Calculations on Tb2Au5F21 in P-1 with r²SCAN yield a Tb 5d PDOS per atom integrated over occupied states of 0.9, a centre of gravity of the occupied Tb 5d states with respect to the top of the valence band of -3.82 eV, an Au 5d PDOS per atom integrated over occupied states of 8.6, a centre of gravity of the occupied Au 5d states with respect to the top of the valence band of -2.73 eV, a F 2p PDOS per atom integrated over occupied states of 5.5 and a centre of gravity of the occupied F 2p states with respect to the top of the valence band of -2.84 eV.

With r²SCAN+U+rVV10, we obtain for NpCrCl₆ in C2/m a Cr-site V_zz of 0.155 ×10²¹ V/m², a η_Q(Cr) of 0.07, a magnitude of e²qQ/h at the Cr site of 0.561 MHz and a highest pure quadrupole resonance frequency of chromium of 0.281 MHz.